{"formula": "Ba2AlSbO6", "sg": "P4/mmm, #123", "xc": "DFT-PBEsol", "shear modulus (Hill average) [GPa]": 107.2, "Young's modulus (Hill average) [GPa]": 260.4, "elastic constant C11 [GPa]": 291.9, "elastic constant C12 [GPa]": 95.82, "elastic constant C13 [GPa]": 95.34}